Calculated properties

Compound & System & Theory & Remark & Result \\
\hline
adsorbed Si$_{2}$H$_{6}$ → adsorbed SiH$_{3}$SiH$_{2}$ + adsorbed H on Co/Si-terminated CoSi(100) bearing 3.2 Me-amd ligands per nm² & 1.56 nm² cell, Me-amd: N,N'-dimethylacetamidinate & harmonic transition-state theory on optB88-vdW//rev-vdW-DF2 & the same calculation in rev-vdW-DF2 missed its lab check on clean surfaces' barriers; it may split as it lands; the layer has a lower arrangement that the search missed & log10 of the forward rate constant in s⁻¹ (200 °C) 12.3; log10 of the forward rate constant in s⁻¹ (300 °C) 12.5; log10 of the forward rate constant in s⁻¹ (400 °C) 12.6 \\
F adsorbed on clean W(100), coverage 1.3 nm⁻² & A = 0.80 nm² per surface cell & r²SCAN+rVV10 & r2SCAN+rVV10's magnetism here may be an artefact & mean Bader charge (added F bonded to 1 W) -0.69 e; mean F-W bond length (added F bonded to 1 W) 1.890 Å \\